Simulation summary

CoRbF3 (No. 63) by r²SCAN+U -> magnetic moment 0.20 μB/atom
Li2NbI6 (R-3) by r²SCAN+rVV10 -> magnetic moment 0.11 μB/atom
V3Mg4CaO12 (No. 9) by r²SCAN+U -> magnetic moment 0.05 μB/atom
IrNi2Co (No. 10) by DFT-r2SCAN -> magnetic moment 0.96 μB/atom
TaCr3Cu2S8 (No. 53) by DFT-r2SCAN -> magnetic moment 0.00 μB/atom
WTaSr2O6 (No. 225) by r²SCAN+U -> magnetic moment 0.00 μB/atom
Rh2RuFe (No. 123) by DFT-r2SCAN -> magnetic moment 0.00 μB/atom
AuNb3 (No. 223) by DFT-r2SCAN -> magnetic moment 0.17 μB/atom
FeLuCsS3 (No. 63) by r²SCAN+rVV10 -> magnetic moment 0.00 μB/atom
Mn2PbTl3Cl9 (No. 164) by r²SCAN+U+rVV10 -> magnetic moment 0.00 μB/atom
ScPuF6 (Fm-3m) by r²SCAN+U -> magnetic moment 0.62 μB/atom
La2MnScS6 (P21/c) by DFT-r2SCAN -> magnetic moment 0.00 μB/atom